Computed values

β-Si$_{3}$N$_{4}$(0001) covered with NH$_{2}$ (6.0 nm⁻²) and NH (6.0 nm⁻²), band of the symmetric N-H stretch of NH2 bonded to Hf (the higher in wavenumber of 2 such; one mode per cell) at the reacting site after the step N-HfCl2(NH2)* + NH3 → N-HfCl(NH2)2* + HCl (earlier: HfCl4 binds at N-H and loses Cl as HCl, then NH3 replaces the grafted group's Cl with NH2, releasing HCl), A$_{cell}$ = 1.5 nm²; GGA-PBEsol (remark: not checked against measurements; the product may have lower forms; rough, from few k-points); total in-plane IR intensity per cell (both components added) 62 km/mol
amorphous SiO$_{2}$ with 4.1 OH/nm², band of the bend of OH bonded to Si (mixed with the Si-O stretch of OH bonded to Si; motion of the slab's own bonds; the higher in wavenumber of 2 such; one mode per cell) at the reacting site after the step O-H* + HfCl4 → O-HfCl3* + HCl, A$_{cell}$ = 1.5 nm²; GGA-PBEsol (remark: not checked against measurements; one small patch, and a learned potential made the glass; the product may have lower forms; rough, from few k-points); total in-plane IR intensity per cell (both components added) 280 km/mol
hydroxylated monoclinic HfO2(-111), with 2.3 terminal OH and 2.3 bridging OH per nm², band of the bend of OH bonded to two Hf (the 2nd highest in wavenumber of 3 such; one mode per cell) at the reacting site after the step O-H* + HfBr4 → O-HfBr3* + HBr, 1.3 nm² cell; r2SCAN+rVV10 (remark: not checked against measurements; the product may have lower forms); IR band intensity per simulation cell (electric field along the surface normal) 16 km/mol
Ru(0001) (clean), band of the in-plane vibration of H bonded to three Ru (mixed with the bend of CH bonded to two C and Ru; the lower in wavenumber of 2 such; 2 modes per cell) at the reacting site before the step C5H5* + H* → CpH (earlier: CpH dissociates at a bond to H), A$_{cell}$ = 1.0 nm²; GGA-PBEsol (remark: not checked against measurements); IR band intensity per simulation cell (electric field along the surface normal) 0.0 km/mol
adsorbate-free Si(001)-(2x1), band of the As-H stretch of AsH2 bonded to Si (the higher in wavenumber of 2 such; one mode per cell) at the reacting site after the step AsH3(g) → AsH2* + H* (at the two atoms of one dimer (bare Si and bare Ge)), A$_{cell}$ = 2.4 nm²; GGA-PBEsol (remark: not checked against measurements; the product may have lower forms); IR band intensity per simulation cell (electric field along the surface normal) 3.2 km/mol
amorphous InGaZnO$_{4}$ with 6.9 OH/nm², band of the rock of SiH3 bonded to O (mixed with the skeletal bend at SiH3 bonded to O; 2 modes per cell) at the reacting site before the step O-SiH3* + H2O → O-SiH2(OH)* + H2 (earlier: SiH3(NiPr2) binds at O-H and loses NiPr2 as HNiPr2), A$_{cell}$ = 1.2 nm²; GGA-PBEsol (remark: not checked against measurements; one small patch, and a learned potential made the glass); IR band intensity per simulation cell (electric field along the surface normal) 27 km/mol
Ir(111) (clean), band of the skeletal bend at C bonded to three C (mixed with the skeletal bend at CH bonded to two C and Ir; skeletal bend at CH bonded to two C and Pt; one mode per cell) at the reacting site after the step Pt(MeCp)Me3 → Pt(MeCp)Me2* + Me*, A$_{cell}$ = 1.0 nm²; r2SCAN+rVV10 (remark: not checked against measurements; other bonds also changed, which the equation doesn't show; the product may have lower forms); IR band intensity per simulation cell (electric field along the surface normal) 0.6 km/mol
Ge(100)-(2×1):H,OH (one of each per dimer, OH at the same end of every dimer in a row), band of the N-C stretch of CH2 bonded to C and N (mixed with the C-C stretch of CH3 bonded to C; rock of CH3 bonded to C; 2 modes per cell) at the reacting site after the step O-H* + Hf(NEtMe)4 → O-Hf(NEtMe)3* + HNEtMe, A$_{cell}$ = 1.3 nm²; GGA-PBEsol (remark: not checked against measurements; the product may have lower forms; rough, from few k-points); total in-plane IR intensity per cell (both components added) 160 km/mol
Mo(110) (clean), band of the bend of CH bonded to two C and Mo (mixed with the C-C stretch of CH bonded to two C and Mo; the higher in wavenumber of 2 such; one mode per cell) at the reacting site before the step C5H5* + H* → CpH (earlier: CpH dissociates at a bond to H), A$_{cell}$ = 1.1 nm²; r2SCAN+rVV10 (remark: not checked against measurements); IR band intensity per simulation cell (electric field along the surface normal) 0.0 km/mol
diamond(111), with one H on each top C atom, band of the umbrella of CH3 bonded to N (mixed with the antisymmetric deformation of CH3 bonded to N; 6 modes per cell) at the reacting site after the step C-H* + Hf(NMe2)4 → C-Hf(NMe2)3* + HNMe2, 0.9 nm² cell; GGA-PBEsol (remark: not checked against measurements; the product may have lower forms); IR band intensity per simulation cell (electric field along the surface normal) 4.8 km/mol
hydroxylated α-Al$_{2}$O$_{3}$(0001) surface with 15.3 bridging OH groups per nm², band of the bend of OH bonded to two Al (the 3rd highest in wavenumber of 3 such; 4 modes per cell) at the reacting site after the step O-H* + (O)2HfCl2* → (O)3HfCl* + HCl (earlier: HfCl4 binds at O-H and loses Cl as HCl, then the grafted group loses Cl as HCl to another O-H), A$_{cell}$ = 1.4 nm²; GGA-PBEsol (remark: not checked against measurements; the product may have lower forms; less sure, as it couples to atoms that were held); IR band intensity per simulation cell (electric field along the surface normal) 52 km/mol